Calculated properties

1. BaZn2O3 (Immm), Fe_Zn defect, in the growth regime where the defect forms most readily: r2SCAN with HSE06 band edges charge-state +2 formation energy (EF at the VB maximum) -2.74 eV, charge-state +1 formation energy (EF at the VB maximum) -1.87 eV, charge-state 0 formation energy (EF at the VB maximum) 0.66 eV
2. ZnTa2(P2O7)3 (P21/c), neutral O vacancy, site 4e at 0.14 0.5 0.4, O-rich: r²SCAN energy of formation 3.78 eV
3. CaLaPdZn (Amm2), (011) surface, ending in La over Ca: r²SCAN vacuum work function 2.79 eV
4. rock-salt MgO, diffusion of the Cl_O-V_O complex, q=+1: r²SCAN (remark: At the highest saddle the closed shell isn't the lowest electronic state) 3D migration barrier 4.80 eV, highest TS energy among impurity hops 4.76 eV